glassy GeAsSe (atomic ratio Ge:As:Se = 32:29:39) by r²SCAN with HSE06's shift (remark: a learned potential made the glass) → n (λ = 1550 nm) 3.328
glassy GeAsSe (atomic ratio Ge:As:Se = 37:12:51) by r²SCAN with HSE06's shift (remark: a learned potential made the glass) → n (λ = 1550 nm) 3.036
glassy InGeTe (atomic ratio In:Ge:Te = 15:27:58) by r²SCAN with HSE06's shift (remark: a learned potential made the glass) → n (λ = 1550 nm) 4.283
glassy GeSbTeSe (atomic ratio Ge:Sb:Te:Se = 45:8:19:28) by r²SCAN with HSE06's shift (remark: a learned potential made the glass) → n (λ = 1550 nm) 4.279
glassy AsTeSe (atomic ratio As:Te:Se = 32:42:26) by r²SCAN with HSE06's shift (remark: a learned potential made the glass) → n (λ = 1550 nm) 4.123
glassy GeTeSe (atomic ratio Ge:Te:Se = 15:10:75) by r²SCAN with HSE06's shift (remark: a learned potential made the glass) → n (λ = 1550 nm) 2.725
amorphous Ge28As10Si10Se52 by r²SCAN with HSE06's shift (remark: a learned potential made the glass) → n (λ = 1550 nm) 2.845
glassy GeSbSe (atomic ratio Ge:Sb:Se = 6:46:48) by r²SCAN with HSE06's shift (remark: a learned potential made the glass) → n (λ = 1550 nm) 3.765
glassy AsSbTe (atomic ratio As:Sb:Te = 22:38:40) by r²SCAN with HSE06's shift (remark: a learned potential made the glass) → n (λ = 1550 nm) 5.168
glassy GeAsSe (atomic ratio Ge:As:Se = 22:26:52) by r²SCAN with HSE06's shift (remark: a learned potential made the glass) → n (λ = 1550 nm) 2.867
glassy AgGeAsSe (atomic ratio Ag:Ge:As:Se = 22:19:29:30) by r²SCAN with HSE06's shift (remark: a learned potential made the glass) → n (λ = 1550 nm) 4.230
glassy GeSbTeSe (atomic ratio Ge:Sb:Te:Se = 8:20:15:57) by r²SCAN with HSE06's shift (remark: a learned potential made the glass) → n (λ = 1550 nm) 3.193
glassy AsSbTe (atomic ratio As:Sb:Te = 36:33:31) by r²SCAN with HSE06's shift (remark: a learned potential made the glass) → n (λ = 1550 nm) 5.263
glassy GeSbTeSe (atomic ratio Ge:Sb:Te:Se = 30:38:21:11) by r²SCAN with HSE06's shift (remark: a learned potential made the glass) → n (λ = 1550 nm) 5.089
glassy GeSbSe (atomic ratio Ge:Sb:Se = 15:35:50) by r²SCAN with HSE06's shift (remark: a learned potential made the glass) → n (λ = 1550 nm) 3.812
glassy AsSbTeSe (atomic ratio As:Sb:Te:Se = 22:22:32:24) by r²SCAN with HSE06's shift (remark: a learned potential made the glass) → n (λ = 1550 nm) 4.158